orthorhombic ZrAl intermetallic (Cmcm, #63), off-center C on the Al site by RPBE (remark: not checked against measurements) -> E_f − E_f,min for C sites, Zr-rich limit bounded by zero native defect formation energy 1.40 eV, E_f − E_f,min for C sites, Al-rich limit bounded by zero native defect formation energy 2.58 eV, formation energy above that of the most favorable C site, for chemical potentials at the middle of their allowed range 1.99 eV
CoSi2 (Fm-3m), interstitial C, having pushed one Co off its site by PBEsol (remark: not checked against measurements) -> E_f − E_f,min for C sites, Co-rich limit bounded by zero native defect formation energy 0.45 eV, E_f − E_f,min for C sites, Si-rich limit bounded by zero native defect formation energy 1.30 eV, formation energy above that of the most favorable C site, for chemical potentials at the middle of their allowed range 0.88 eV